{"compound": "GaN(0001) with 0.75 ML F (three per four top-layer Ga atoms)", "system": "recoil ejection of F from the surface, 5.735 eV primary knock-on atom F in the topmost position, 1 F–Ga bond to the slab, directed along the normal toward vacuum, 1.05 nm² cell, 0 K, one simulation", "method": "r2SCAN molecular dynamics", "max. F restoring force [eV/Å]": 3.46, "outward z-displacement of F at max. force [angstrom]": 0.45, "emission angle with respect to the normal at the moment the fluorine escapes the surface [degrees]": 2, "E_∥ of F as it clears the surface [eV]": 0.00, "instantaneous kinetic energy of the substrate atoms as the F breaks clear [eV]": 0.11, "largest slab-atom displacement at the moment the ejected F comes clear [angstrom]": 0.25}